With LDA, we obtain for monoclinic Te4Sb3AsBr4 (space group Cm, monoclinic) (remark: doubtful) a conduction-band effective mass of 0.21 m_e.
With CAM-B3LYP, we obtain for Pb4CdSTe4 (space group R-3m) (at 6 GPa) a V/N of 29 Å³ per atom.
Calculations on tetragonal SrTiPt2Sn (space group I-4m2, tetragonal) with rSCAN (remark: doubtful: it includes the strain energy of another functional's geometry) yield a formation energy of -0.8 eV per atom.
Calculations on monoclinic Cs4H4SeS3 (space group Cm, monoclinic) with PBEsol (remark: doubtful) yield a harmonic average of the effective mass of holes over crystal directions of 1.062 m_e.
With HSE06, we obtain for orthorhombic ordered GaAs0.8Sb0.2 (space group Imm2, orthorhombic) a calculated E_g (direct) of 0.955 eV.
Calculations on tetragonal Li2LaGaO4 (space group I-42m, tetragonal) (with the lattice vectors of Li2LaAlO4) with HSEsol yield a calculated E_g (direct) of 6.196 eV.
Calculations on monoclinic La2Co2RhNi (space group C2/m, monoclinic) with MACE-MPA-0 (machine-learned potential) yield a V/N of 17 Å³ per atom.
With BEEF-vdW, we obtain for monoclinic CuBi2ReO6 (space group C2/m, monoclinic) a formation energy of -1.1 eV per atom.
Calculations on orthorhombic Al5N2P3 (space group Imm2, orthorhombic) with HSE06 (remark: doubtful: it includes the strain energy of another functional's geometry) yield a formation energy of -0.8 eV per atom.
Calculations on SnGe8Pb3 (space group Pmm2) (at 1 GPa) with r2SCAN yield an average DOS within approximately ±0.4 eV of the Fermi level of 0.139 states/eV per atom.
Calculations on LaAuSe2 (space group C2/m) (-1% biaxial strain in the (001) plane) with optB86b-vdW yield a V/N of 29 Å³ per atom.
With r2SCAN, we obtain for monoclinic Li2AlIrO4 (space group P2/m, monoclinic) a lowest zone-center optical phonon frequency (negative if imaginary) of 130.9 cm⁻¹, an orientationally averaged electronic relative permittivity ε_r,∞ of 4.147 and a static refractive index n(0) averaged over directions of 2.037.